Computed values

compound & symmetry & system & theory & remark & result \\
\hline
atomic N adsorbed on bare hexagonal La2O3(0001) & - & coverage 0.83 per nm² & HSE06-D3//r2SCAN+rVV10 & not checked against measurements; a bond of the surface opens & adsorption energy E_ads (negative = exothermic) -2.08 eV; E(adsorbate/surface) − E(surface) − ½E(N2) 2.83 eV \\
CoSi2(111) surface reaction CHC(CH)N* → CHCCH* + N* (Si-terminated slab, 16.1 at./nm² of preadsorbed Si) & - & 1.12 nm² cell & harmonic transition-state theory on rev-vdW-DF2 & this method missed its lab check on clean surfaces' barriers & log10 k_f(200 °C) in s⁻¹ 3.8; log10 k_f(300 °C) in s⁻¹ 5.5; log10 k_f(400 °C) in s⁻¹ 6.7 \\
amorphous InGaZnO4 quenched at 270 K/ps & - & Zn atom (bonded to 4 O; 2.84 Å from the defect) at interstitial H (charge -1; as a hydroxyl; nearest metals In at 2.5 Å, In at 2.5 Å, In at 2.8 Å, Zn at 2.8 Å and In at 3.0 Å) & LAK on r2SCAN geometries & such values missed their lab check; a learned potential made the glass; metals trap two of the electrons, and in HSE06 such forms are almost never as stable as charge +1 & zinc-67 quadrupolar coupling C_Q 26.0 MHz \\
bare Pt(111) & - & HfCl4 adsorbed on a full inhibitor layer of ethanol (bound by EtOH → C2H5O* + ½ H2; 4.2 per nm²), 1.67 nm² cell & rev-vdW-DF2//r2SCAN+rVV10 & not checked against measurements; the reference layer relaxed to a lower form & energy of molecular adsorption, with negative values meaning bound -1.23 eV \\
bromine abstraction from adsorbed Al(CH3CH(CH2)CH3)2Br by the aluminum-terminated (110) face of gamma-TiAl to leave Al(CH3CH(CH2)CH3)2 and Br on the surface & - & - & harmonic transition-state theory on RPBE//rev-vdW-DF2 & - & log10 k_f(200 °C) in s⁻¹ 11.5; log10 k_f(300 °C) in s⁻¹ 11.7; log10 k_f(400 °C) in s⁻¹ 11.8; log10 k_b (s⁻¹ per site, unit coverages) at 300 °C 10.8; log₁₀ of the surface reaction probability per collision from the gas phase at 300 °C -6.9 \\
Sn3 cluster adsorbed on clean alpha-Al2O3(0001) & - & lowest form found, unreacted with the surface & GGA-PBEsol & the same calculation in r2SCAN+rVV10 missed its lab check & island binding energy per atom with respect to well-separated adatoms (> 0 if bound) 0.97 eV; energy cost of splitting off one atom as an isolated adatom 1.82 eV \\
cobalt silicide (CoSi) & P213, no. 198 & (1 1 0) surface plane, outer planes as cut: Si/CoSi/Co/Co at depths of 0.0/0.6/1.2/1.5 Å & optB88-vdW//rev-vdW-DF2 & not checked against measurements & γ_surf 1.9 J m-2 \\
a-Al2O3 between two Mo(110) contacts (6.2 extra O/nm²) & - & Al atom (bonded to 4 O at 1.77 to 1.79 Å; 3.2 Å into the amorphous Al2O3 from the electrode's outer plane) in a stack & LAK ΔSCF on r2SCAN geometries & atoms' shifts narrowly missed their lab check; one small model of the interface; the stack has a lower, rebuilt form; the oxide's binding energies are probably too high & Al 2p core-level binding energy referenced to E_F and calibrated against one experimental peak 75.49 eV \\
first intermediate in the aqueous cleavage of the Si-O bond of Si(OH)F2-OH by HF with H3O⁺ & - & 3 further explicit waters, etchant at 1 mol/L, its parts already together, associative path; at this point: adduct & B3LYP-D4/C-PCM & - & d(Si–O) for the bond to the leaving group 1.688 angstrom \\
CuAu-I ordered InGaAs2 & - & Ti incorporated on the Ga sublattice, In and Ga in alternate (001) planes (the real alloy is mostly random), charge +1, atom: In with 4 As at 2.62 to 2.67 Å, 4.2 Å from the defect & r2SCAN ΔSCF & such values missed their lab check, which had only other elements; one k-point can split like atoms by about 0.3 eV & In 3d binding energy shift with respect to the pristine bulk 0.24 eV; initial-state contribution to the In 3d core-level shift relative to the perfect crystal 0.25 eV; final-state contribution to the In 3d core-level shift relative to the perfect crystal -0.01 eV \\
germanium (100)-(2×1) surface with one OH group and one hydrogen atom per dimer and the groups lined up on one side of the row & - & band of the torsion of CH3 bonded to C (mixed with the skeletal bend at N bonded to two C and Hf; 2 modes per cell) at the reacting site after the step O-H* + Hf(NEtMe)4 → O-Hf(NEtMe)3* + HNEtMe, 1.3 nm² cell & GGA-PBEsol & not checked against measurements; the product may have lower forms & absolute IR intensity A per cell (E-field perpendicular to the surface) 9.1 km/mol \\
gas-phase conversion of PtCl2(CO)2 to Pt(SiHCl2)Cl(CO)2 via silylation by SiH2Cl2 with release of HCl & - & - & ωB97X-D3(BJ) & - & entropy change at 298 K and 1 bar from the separated reactants to the singlet activated complex of step 2 of 2 -163.2 J/(mol K); ΔZPVE (TS minus isolated reactants, singlet PES, step 2 of 2) -4.1 kJ mol⁻¹ \\
TiSi2 & Fddd & N migration by the interstitial mechanism, with a the shortest axis and c the longest, in the fastest direction, along [010], under 1 bar each of NH3 and H2, as if the solution stayed dilute and no compound formed & RPBE + harmonic transition-state theory on rescaled r2SCAN geometries and vibrations & not checked against measurements & log10 permeability in atoms/(m·s) at 100 °C -8.6; log10 permeability in atoms/(m·s) at 400 °C 5.8; log10 permeability in atoms/(m·s) at 800 °C 12.6 \\
bixbyite In2O3 & - & diffusion of the Sn_In-V_In complex, path: the lowest for long-range travel, charge -2 & r²SCAN & a rival form or path lies close; not checked against measurements & activation energy for migration under hydrostatic strain, volume change -1.5% 2.782 eV; activation energy for migration under hydrostatic strain, volume change +1.5% 2.740 eV; migration energy at -2% biaxial strain in the (001) plane for the most favorable orientation 2.592 eV; migration energy at +2% biaxial strain in the (001) plane for the most favorable orientation 2.535 eV; lowest migration barrier over all orientations with uniaxial stress along [110] giving -1% strain 2.727 eV; lowest migration barrier over all orientations with uniaxial stress along [110] giving +1% strain 2.753 eV \\
Fd-3m Si_(1−x)B_x with x = 0.463% (2.3×10²⁰ substitutional B atoms per cm³) & - & periodic array of neutral dopants, at the undoped r2SCAN lattice, no spin-orbit coupling & LAK on r2SCAN geometries & not checked against measurements & Fermi level position below the valence band maximum of the undoped host at the same hole concentration with a jellium background 0.117 eV \\
CH3C(CH3)O on W(110) & - & - & r2SCAN+rVV10//rev-vdW-DF2 & the same calculation in rev-vdW-DF2 missed its lab check on binding energies & harmonic Gibbs free energy of adsorption at 10 Pa and 200 °C -0.88 eV; harmonic Gibbs free energy of adsorption at 10 Pa and 300 °C -0.59 eV; harmonic Gibbs free energy of adsorption at 10 Pa and 400 °C -0.31 eV \\
clean silicon (001) surface with a 2×1 reconstruction & - & reaction SiH4(g) → SiH3* + H* (dissociative adsorption) at facing atoms of two dimer rows (bare Si and bare Si), 2.36 nm² cell & RPBE//r2SCAN+rVV10 & not checked against measurements & E_ads of the unreacted molecule (negative = bound) 0.16 eV \\
clean RuAl(110) & - & surface Al atom (bonded to 6 Ru and 4 Al, and to Cl of the adsorbate; 0.1 Å below the adsorbate-free surface's top heavy atom) beside intact adsorbed WCl6, coverage 1.00 per nm² & PBEsol ΔSCF on r2SCAN+rVV10 geometries & its lab check passed, but had no case like this; its calibration, in a metal, may not carry over; at best metastable, as a reacted form is lower & Al 2p3/2 core-level binding energy relative to E_F (calibrated against one experimental peak) 72.22 eV \\
first transition state in the aqueous oxidation of the Si-H bond of Si(OSiH3)2(SiH3)-H (a cluster model of silicon's native oxide) by H2O2 & - & 3 further explicit waters, etchant at 1 mol/L, multistep oxidation; at this point: Si-O forms and H transfer & B3LYP-D4/C-PCM & - & d(Si–H) for the bond to the leaving group 1.483 angstrom; magnitude of the imaginary frequency ν‡ 396 cm⁻¹; forming Si–O bond distance 1.972 angstrom; angle between the incoming and leaving groups at the reaction center 85 ° \\
CCHNCC on Ni(111) & - & - & optB88-vdW//rev-vdW-DF2 & the same calculation in rev-vdW-DF2 missed its lab check & formation energy (gas-phase references: CH4, NH3, H2) 6.35 eV \\
formation of CH3COOH and SiF(OH)3 from CH3C(O)OOH and SiHF(OH)2 in aqueous solution & - & undissociated molecules at 1 mol/L in pure water, no explicit solvent & LC-ωPBE-D3(BJ)/SMD//B3LYP-D4 & checked against only a few measurements & Gibbs free energy change for the reaction at 25 °C -449.1 kJ mol⁻¹ \\
otherwise uncovered germanium (001) surface with 2×1 periodicity & - & reaction H* + Cl* → HCl(g) (recombinative desorption) at neighbouring atoms of two dimers in one row (Ge-H and Sn-Cl), 2.56 nm² cell & HSE06-D3(BJ)//r2SCAN+rVV10 & not checked against measurements & reaction energy ΔE_r to the isolated products 1.58 eV; pre-desorption reaction energy (to adsorbed products) 1.22 eV; energy of desorption of the gaseous product 0.36 eV \\
the reactant complex of the gas-phase ligand exchange IrF6 + SiH2Cl2 → IrClF5 + SiH2ClF & - & quartet & r2SCAN-D4//ωB97X-D3(BJ) & not checked against measurements; strong spin-orbit coupling is left out & relative enthalpy at 298 K (vs. separated reactants) 85.7 kJ mol⁻¹ \\
rutile TiO2 with 3 Ti replaced by Ge in a supercell of 8 formula units & - & one quasi-random cell, stress-free, space group C2/m, the ideal rutile cell's axes a ≤ b & PBEsol on r2SCAN+rVV10 geometries & this method missed its lab check & high-frequency dielectric constant along a 6.06; ε_∞ (E ∥ b) 6.06; ε_∞ along c 7.07 \\